(111)-oriented bixbyite Y₂O₃ hydroxylated to 3.1 bridging OH per nm² and then covered with 4.1 adsorbed HCl per nm², 1.94 nm² cell; r2SCAN+rVV10 (remark: a rebuilt layer, which a real surface needn't reach; from a provisional projection); mean H-O ICOHP (added H bonded to 1 O) -9.19 eV; mean H-O bond order ICOBI (added H bonded to 1 O) 0.77
fluorinated α-Al₂O₃(0001) with 15.3 μ-F per nm², after adsorbing 4.4 HF/nm², 1.37 nm² cell; r2SCAN+rVV10 (remark: a rebuilt layer, which a real surface needn't reach; from a provisional projection); mean H-O ICOHP (added H bonded to 1 O) -9.16 eV; mean H-O bond order ICOBI (added H bonded to 1 O) 0.74
surface formed by adsorbing HCl on bare Cu₂O(111) at an areal density of 7.3 nm⁻², 1.24 nm² cell; r2SCAN+rVV10 (remark: a rebuilt layer, which a real surface needn't reach; from a provisional projection); mean H-O ICOHP (added H bonded to 1 O) -9.00 eV; mean H-O bond order ICOBI (added H bonded to 1 O) 0.73
otherwise bare amorphous InGaZnO₄ slab carrying 12.0 adsorbed HBr per nm², 1.16 nm² cell; r2SCAN+rVV10 (remark: a rebuilt layer, which a real surface needn't reach; from a provisional projection; one patch of a glass that a learned potential made); mean H-O ICOHP (added H bonded to 1 O) -8.89 eV; mean H-O bond order ICOBI (added H bonded to 1 O) 0.72